Computed values

Within evGW@r2SCAN, tetragonal SnSi$_5$ (space group I-4m2) (+3% axial strain in the [001] direction) is found to have a calculated electronic band gap of 0.80 eV.

Within MACE-MPA-0 (machine-learned potential), tetragonal Pt$_5$Cu$_4$ (space group I4/mmm) is found to have an elastic stiffness constant C$_{44}$ of 82.47 GPa, a Poisson's ratio ν$_H$ in the Hill approximation of 0.357, a longitudinal sound velocity v$_l$ (polycrystalline) of 4.138 km s⁻¹, a polycrystalline transverse sound velocity of 1.949 km s⁻¹ and a θ$_D$^el of 270.0 K.

rhombohedral Cd$_2$Zn$_3$S$_2$Se$_3$ (space group R3m) was studied in r2SCAN, where its electron effective mass equals 0.13 m0.

Within WC, tetragonal RbMg$_4$Sb$_3$ (space group P4/mmm) is found to have a cell volume per atom of 30.7 Å^3/atom.

Within r2SCAN, tetragonal LaCo$_2$SiAs (space group I4mm) is found to have a net magnetic moment μ of 0.34 μ_B/atom.

Within r2SCAN, Be2CdZn2Te5 (space group R3m) is found to have a density of 5.447 g cm⁻³, an average distance from each atom to its closest neighbor of 2.550 angstrom, a lattice parameter along the a axis of 4.247 angstrom, a lattice parameter c of 52.65 angstrom and a mean first-shell distance at the Te site of 2.591 angstrom.

monoclinic Sc$_4$GaN$_5$ (space group C2/m) was studied in HSE06, where its ΔH$_f$ equals -1.66 eV per atom.

hexagonal Ag$_4$CuAl$_5$ (space group P-6m2) was studied in EAM (force field) (remark: doubtful: it relaxed to a cell whose proportions differ from the given one's by over 8%), where its arithmetic mean of the Voigt and Reuss shear moduli equals 31.07 GPa, its isotropic Young's modulus in the Voigt–Reuss–Hill (VRH) scheme equals 85.04 GPa, its elastic stiffness constant C$_{11}$ equals 170.3 GPa, its elastic stiffness constant C$_{12}$ equals 97.65 GPa, its elastic stiffness constant C$_{13}$ equals 71.80 GPa and its elastic stiffness constant C$_{33}$ equals 153.6 GPa.